First-principles data

PBEsol ΔSCF on r2SCAN+rVV10 geometries predicts that a C atom (bonded to 2 H, C and Al; C-C 1.53 Å, C-Al 1.97 Å; one of 2 alike) of intact adsorbed AlEt3 on α-cristobalite SiO$_2$(101) with OSiMe3 and OH coverages of 2.4 and 2.4 nm⁻² (coverage 0.61 × 10¹⁴ cm⁻²) (remark: not checked against measurements; one of several forms of this termination) has a core-level C 1s binding-energy shift (relative to C bonded to 2 H, C and Al in gaseous AlEt3) of -1.86 eV. harmonic transition-state theory on RPBE//rev-vdW-DF2 gives the reaction BCl* → B* + Cl* on Ni(111) a log10 of the forward rate constant in s⁻¹ (200 °C) of -3.8, a log10 of the forward rate constant in s⁻¹ (300 °C) of -1.0, a log10 of the forward rate constant in s⁻¹ (400 °C) of 1.0 and a log10 of the backward rate constant in s⁻¹ (300 °C, per site at unit coverages) of 6.9. HSE06 ΔSCF on r2SCAN geometries predicts that an In atom (with a share of the trapped electrons; neighbours O at 2.14, 2.14, 2.16 and 2.16 Å; nearest metal In at 2.80 Å; 3.5 Å from the defect) at interstitial H (charge -1; as a hydroxyl; nearest metals In at 2.5 Å, In at 2.8 Å, In at 2.8 Å, In at 3.1 Å and In at 3.4 Å) in a-InZnO (In:Zn = 2:1) (remark: not checked against measurements; a learned potential made the glass; metals trap two of the electrons, and in HSE06 such forms are almost never as stable as charge +1; includes a lasting rearrangement of the glass; without the cell's charged background, about 0.2 eV higher per unit of positive charge) has a core-level In 3d binding-energy shift (relative to its element's mean in the defect-free film) of -0.50 eV. PBEsol on r2SCAN+rVV10 geometries gives a free-standing (100) film of 8 cation layers cut from tetragonal (P42/nmc) HfO2 (indexed on a 3.6 × 3.6 × 5.2 Å cell, with 1 × (O replaced by NH) on each face per 37 Å² cell) (remark: not checked against measurements) an energy of the crystal that it was cut from relative to the bulk monoclinic (P21/c) phase of 134.8 meV per cation. CCSD(T)//ωB97X-D3(BJ) predicts that gaseous WFCl2 (name: dichlorofluorotungsten) (remark: not checked against measurements) has a vertical ionization energy of 8.59 eV and a vertical electron affinity of 1.43 eV. HSE06 on r2SCAN geometries gives an O atom (bonded to 3 In; 2.97 Å from the defect) at an O vacancy holding two H (charge 0; as two H on metals; the missing O was bonded to 3 In and 1 Zn; nearest metals In at 1.9 Å, In at 2.5 Å, In at 2.5 Å, Zn at 2.6 Å and In at 3.6 Å) in amorphous In-Ga-Zn oxide (In:Ga:Zn = 5:1:3) (remark: such values missed their lab check; a learned potential made the glass) a quadrupole coupling C_Q of ¹⁷O of 5.06 MHz. ωB97M-V/SMD//B3LYP-D4 with 12 explicit outer waters predicts that [Ta(H$_2$PO$_2$)(OH)$_4$(H$_2$O)]⁰(aq) (octahedral, singlet, ligand bound by 1 O; ligand, in any protonation state: hypophosphite) has a total intrinsic atomic orbital charge on the outer waters of 0.08 e. r2SCAN+rVV10 on rev-vdW-DF2 geometries predicts that an ordered monolayer of the thiol C12H26S (R-SH → RS* + H*, R = dodecyl, H* on a surface anion) on bare wurtzite ZnO(10-10) (3.98 molecules per nm², 2 per cell) (remark: this kind of calculation missed its lab check; such changes were mostly too negative) has a change in work function on coating (the step in the vacuum level, with no band bending) of -0.64 eV. transition-state theory with Eckart tunneling on PBE0-D3(BJ)//ωB97X-D3(BJ) gives the gas-phase reaction HfCpCl3 + cyclo[NHSiH2NHSiH2] → Hf(NHSiH2NHSiH2(cyclo[CHCHCHCHCH]))Cl3 (second reactant: a molecular model of a silazane ring of two Si; surface modeled: silicon nitride) (remark: not checked against measurements; another of the model's groups binds in the highest saddle, which may lie too low; a structure keeps a stray imaginary mode) a log10 of the rate constant in cm³ molecule⁻¹ s⁻¹ (100 °C, high-pressure limit) of -26.5, a log10 of the rate constant in cm³ molecule⁻¹ s⁻¹ (200 °C, high-pressure limit) of -24.4, a log10 of the rate constant in cm³ molecule⁻¹ s⁻¹ (300 °C, high-pressure limit) of -23.0 and a log10 of the rate constant in cm³ molecule⁻¹ s⁻¹ (400 °C, high-pressure limit) of -22.0. LAK on r2SCAN geometries gives interstitial H (charge 0; as H on metal; nearest metals Zn at 1.8 Å, Zn at 1.9 Å, In at 2.5 Å, Ga at 2.8 Å and Zn at 3.4 Å) in a-InGaZnO$_4$ (cooling rate 3 K/ps) (remark: not checked against measurements; a learned potential made the glass; the structure isn't a minimum in HSE06; this form is never the stable one in HSE06) a standard deviation of the whole ESR pattern from In, Ga and H hyperfine splittings of 17.4 mT, a standard deviation of the whole ESR pattern from In, Ga and H hyperfine splittings (without the nucleus that adds most) of 9.5 mT and a participation ratio of the spin (as a share of a cell of about 170 atoms) of 0.050. r2SCAN+rVV10 predicts that the etch step (*NH)2(*O)Si(OH) + HCl(g) → (*NH)2(*O)SiCl + H2O(g) (HCl replacing OH) on a-Si$_2$N$_2$O (1.7 NH$_2$ nm⁻², 3.4 OH nm⁻², 3.4 NH nm⁻²) (Si site with initial bond lengths Si-O 1.62, 1.66 Å and Si-N 1.70, 1.73 Å, breaking the 1.62 Å bond, 1.18 nm² cell) (remark: one patch of a glass that a learned potential made; one site of one small amorphous model; the surface is metastable, as it has a lower form) has a Si-Cl distance at the transition state (a bond that the reaction forms) of 2.20 Å, a O-H distance at the transition state (a bond that the reaction forms) of 0.97 Å, a Cl-H distance at the transition state (a bond that the reaction breaks) of 2.23 Å and a Si-O distance at the transition state (a bond that the reaction breaks) of 2.41 Å. a mean-field microkinetic model on r2SCAN+rVV10//rev-vdW-DF2 (worse than guessing on published processes) predicts that thermal ALD of Ir on Ir(111) from IrCl(CO)3, then O2, then CH3OH (doses: 10 Pa for 2 s then 100 Pa for 10 s then 100 Pa for 10 s, with 5 s purges) (remark: this model missed its lab check; the model has no sink for the precursor's carbon, so any that stays limits growth; unlimited, CVD-like growth from an endless supply of gas) has a net Ir growth per cycle (300 °C) of 7.6 atoms/nm². B2GP-PLYP-D3(BJ)//ωB97X-D3(BJ) predicts that the reaction GeF$_4$(PH$_3$)(g) + e⁻ → GeF$_3$(PH$_3$)⁺(g) + F(g) + 2e⁻ (remark: not checked against measurements) has a thermochemical threshold energy at 0 K of 12.11 eV. r2SCAN+rVV10 on rescaled r2SCAN geometries predicts that C at a vacancy trap on the Ti sublattice of NTi$_2$ (space group P4$_2$/mnm, no. 136) (relative to the vacancy-free host, C adjacent to 6 Ti and 1 N, CH$_4$ as C source and H$_2$ as by-product, pure Ti as reservoir for the removed Ti) (remark: not checked against measurements) has a solution energy (without zero-point energy) of 4.46 eV and a solution energy (with zero-point energy from r2SCAN) of 3.90 eV. PBE0-D3(BJ)/SMD//B3LYP-D4 predicts that the aqueous cleavage of the Si-N bond of Si(NH2)F2-N(SiH3)2 (a cluster model of silicon nitride) by H3PO4 (3 further explicit waters, etchant at 1 mol/L, an alternative to the lowest path found, associative path) (remark: this method missed its lab check; ωB97M-V's Si-N barriers are far below those from measured etch rates) has a Gibbs energy barrier at 25 °C (largest rise from the reactants or any minimum reached first) of 52.5 kJ/mol. rev-vdW-DF2 predicts that the reaction NiCp2* → Ni(cyclo[CCHCHCHCH])(Cp)* + H* on Ni/Si-terminated NiSi(111) precovered with 1.9 (Cp) per nm² (1.54 nm² cell) has a C-H distance in the transition state (breaking bond) of 1.57 Å, a magnitude of the transition state's imaginary frequency (rigid slab) of 868 cm-1, a net Bader charge on the adsorbate in the transition state of -0.86 e and a zero-point correction to the forward barrier of -0.19 eV. transition-state theory on RPBE//r2SCAN+rVV10 gives the reaction NH3(g) + CH3* → NH2* + CH4(g) (exchange with a surface group; the molecule's H atom bonds to the surface group's C atom, and the rest of the molecule stays on the surface) at a surface In atom next to Ga on H-terminated GaN(0001) apart from the reaction site (three-quarters of the surface atoms H-terminated, an adjacent Ga among them, A = 1.05 nm² per cell) (remark: not checked against measurements) a log10 of the rate of crossing the barrier in s⁻¹ (from the gas at 1 Torr, per free site, 700 °C) of -0.4, a log10 of the rate of crossing the barrier in s⁻¹ (from the gas at 1 Torr, per free site, 900 °C) of 0.1, a log10 of the rate of crossing the barrier in s⁻¹ (from the gas at 1 Torr, per free site, 1100 °C) of 0.4, a log10 of the rate constant of crossing the barrier in s⁻¹ (from the adsorbed state, 700 °C) of 5.9, a log10 of the rate constant of crossing the barrier in s⁻¹ (from the adsorbed state, 900 °C) of 7.1 and a log10 of the rate constant of crossing the barrier in s⁻¹ (from the adsorbed state, 1100 °C) of 8.0. HSE gives O vacancy in amorphous In–Ga–Zn–O with a cation ratio In:Ga:Zn of 2:1:1 (O environment 2In + 1Ga, 3-site mean, E$_F$ at the conduction band edge, with respect to ½O$_2$) (remark: a learned potential made the glass; not checked against measurements; some of its traps are shallow in r2SCAN, and may ionise in a larger cell) a formation energy (charge 0) of 3.48 eV. r2SCAN+rVV10 gives the reaction RuO4 → RuO3* + O* at a full inhibitor layer of butylphosphonic acid (bound by BuPO3H2 → PC4H10O3* + ½ H2; 5.7 per nm²), less one molecule per cell, on bare Ru(0001) (1.57 nm² cell) (remark: not checked against measurements; other bonds change too; the reference layer relaxed to a lower form; the top may be a constrained point on the way into the layer) a transition-state energy (relative to the separated reactants) of -1.41 eV and a shift of the transition-state energy by the inhibitor (inhibited less uninhibited surface, each at its best site) of 3.86 eV. RPBE on rescaled r2SCAN geometries gives the point defect He$_{i}$ in Cu (space group Fm$\bar{3}$m, no. 225) (energetically most favorable site, chemical potential taken from gaseous He) (remark: not checked against measurements) a solution energy (without zero-point energy) of 4.02 eV and a solution energy (with zero-point energy from r2SCAN) of 4.11 eV. ωB97X-D3(BJ) gives gaseous AlCl2(NSi2H6)⁻ (doublet, anion of: dichloro(disilylamido)aluminium) a Al-Cl distance (center to ligand) of 2.200 Å, a Al-N distance of 1.858 Å, a Cl-Al-Cl angle of 109 degrees, a smallest Cl-Al-N angle of 104 degrees and a largest Cl-Al-N angle of 107 degrees. PBEsol on r2SCAN geometries predicts that Ti on Nb's site in amorphous NbN (mean over sites) (remark: not checked against measurements; a learned potential made the glass) has a substitution energy (against bulk Ti and bulk Nb) of -1.00 eV. B2GP-PLYP-D3(BJ)//ωB97X-D3(BJ) gives gaseous P(OMe)2 (name: dimethoxophosphorus) (remark: not checked against measurements) a vertical ionization energy of 7.53 eV, an adiabatic ionization energy of 6.41 eV, a vertical electron affinity of 0.19 eV, an adiabatic electron affinity of 0.48 eV and an anion vertical detachment energy of 0.71 eV. binary-encounter-Bethe (BEB) theory on Hartree-Fock orbitals with an ωB97M-V threshold predicts that gaseous SiMe4 (name: tetramethylsilane) (remark: not checked against measurements) has a total electron-impact ionization cross section at 12 eV of 0.621 Å², a total electron-impact ionization cross section at 15 eV of 1.90 Å², a total electron-impact ionization cross section at 20 eV of 5.66 Å², a total electron-impact ionization cross section at 30 eV of 10.8 Å², a total electron-impact ionization cross section at 50 eV of 14.9 Å² and a total electron-impact ionization cross section at 70 eV of 15.5 Å². harmonic transition-state theory on RPBE//rev-vdW-DF2 gives the reaction MoOI2* → MoI2* + O* on Mo(111) (remark: a bond is so stretched that an adsorbate may be little more than its pieces) a log10 of the forward rate constant in s⁻¹ (200 °C) of 6.5, a log10 of the forward rate constant in s⁻¹ (300 °C) of 7.6 and a log10 of the forward rate constant in s⁻¹ (400 °C) of 8.4. r²SCAN predicts that an O atom (bonded to 3 In at 2.01 to 2.21 Å) in a-InGaO (In:Ga = 1:1) (quenched sample no. 4, free of defects) (remark: such values missed their lab check; a learned potential made the glass) has a quadrupole coupling C_Q of ¹⁷O of 5.81 MHz and a field-gradient asymmetry η of 0.68. HSE gives In on Ge's site in cristobalite-like GeSe2 (space group I-42d) (with the pure elements as reservoirs) (remark: a lower state may be missing; not checked against measurements) a formation energy with Fermi level in mid gap of -0.34 eV, a most stable charge with Fermi level in mid gap of -1 e, a formation energy with Fermi level at valence band top (charge +1) of 0.36 eV, a formation energy with Fermi level at valence band top (charge 0) of 0.59 eV and a formation energy with Fermi level at valence band top (charge -1) of 0.89 eV. HSE gives the point defect P$_{Al}$ in zinc-blende AlAs a distance from the P atom to its nearest neighbour, As (charge +2) of 2.39 Å, a displacement of the P atom from the lattice site (charge +2) of 0.02 Å, a distance from the P atom to its nearest neighbour, As (charge +1) of 2.41 Å, a displacement of the P atom from the lattice site (charge +1) of 0.03 Å, a distance from the P atom to its nearest neighbour, As (charge 0) of 2.43 Å and a displacement of the P atom from the lattice site (charge 0) of 0.13 Å. r2SCAN on r2SCAN+rVV10 geometries predicts that an F atom (bonded to Cl, and to Al of the surface) of intact adsorbed ClF3 on clean α-Al$_2$O$_3$(0001) (coverage 0.73 × 10¹⁴ cm⁻²) (remark: at best metastable, as a reacted form is lower) has a Bader charge of F (ground state) of -0.65 e. r²SCAN gives slip by 1/3[11$\bar{2}$0] on the (0001) plane in CMo (space group P$\bar{6}$m2, no. 187) (remark: not checked against measurements) a unstable stacking fault energy (relaxed only along the normal) of 3768 mJ/m², a fraction of the slip at the energy's maximum (relaxed only along the normal) of 0.5 and a greatest restoring stress (relaxed only along the normal) of 46.62 GPa. GGA-PBEsol predicts that O on N's site in a stack of monoclinic HfO2(010) between TiN(001) electrodes with 3.7 more O per nm² (4.2 angstrom beneath interface no. 1 within the electrode, bonding partners 6 Ti, 9.4×10¹³ per square centimetre) (remark: one site in one model; not checked against measurements) has a formation energy at the electrode's Fermi level (against O2 molecules and N2 molecules) of -1.56 eV. RPBE//r2SCAN+rVV10 gives the reaction H(g) + H* → H2(g) (abstraction by a radical) at a surface N adatom on H-covered 2×2 InN(0001) with adsorbed N adatoms (slab model with a 1.30 nm² lateral cell) (remark: r2SCAN+rVV10 missed its lab check on barriers) an activation barrier (from the adsorbed state) of 0.12 eV, a transition-state energy (relative to the separated reactants) of 0.17 eV, a reverse barrier (from the adsorbed products) of 0.18 eV and an overall barrier (largest rise from any state to a later one, desorption included) of 0.17 eV.